First-principles data

PBE+D3(BJ) gives AgIn$_2$Sn$_2$ intermetallic [I4/mmm, #139] (ε = +2% along [110], all other strain components zero) a theoretical band gap of 0.0 eV.
AM05 predicts that BaCaNb$_2$O$_6$ (barium calcium niobium oxide) [P4/mmm, #123] ([100] axis strained uniaxially by +0.75%) has a theoretical band gap of 0.0 eV.
DFT-HSE06 predicts that In$_4$Te$_2$SeS [P3m1, #156] ([11$\bar{2}$0] axis strained uniaxially by +1%) (remark: doubtful: the step to a band edge, which was taken from another method's bands, may not hold here) has a theoretical band gap of 0.4 eV.
PBE+D4 gives cinnabar-type HgTe a theoretical band gap of 0.4 eV. Experimentally, HgTe (phase not stated) has a band gap of 0.0 eV (zero-gap material).
GW (G0W0@PBE) predicts that ScInAl$_2$N$_4$ (scandium indium aluminum nitride) [P3m1, #156] (under biaxial strain of -0.75% in the (11$\bar{2}$0) plane) has a theoretical band gap of 2.7 eV.
DFT-PBE predicts that KSbSe2 [P2/c] (-3% biaxial strain in the (100) plane) has a theoretical band gap of 1.0 eV.
GW (G0W0@PBE) predicts that LaScAl2O6 [P4/mmm] has a theoretical band gap of 3.7 eV.
DFT-PBE gives MgZn$_2$S$_2$Se [P3m1, #156] (1 GPa) a theoretical band gap of 1.8 eV.